Calculated properties

PBEsol predicts that InGaAlN3 in Cc has a configurational energy relative to the ordered Cm structure containing 71% unlike pairs of -0.390 meV atom⁻¹.